Calculated properties

A Zn atom (bonded to 4 O; 3.08 Å from the defect) at an O vacancy holding two H (charge +2; as one H on metal and a hydroxyl; the missing O was bonded to 4 Zn; nearest metals Zn at 1.8 Å, Zn at 2.1 Å, Zn at 2.7 Å, Zn at 2.9 Å and Ga at 3.5 Å) in amorphous oxide with a metal composition of In:Ga:Zn = 1:3:6 was studied in LAK on r2SCAN geometries (remark: such values missed their lab check; a learned potential made the glass), where its ⁶⁷Zn C_Q equals -18.6 MHz.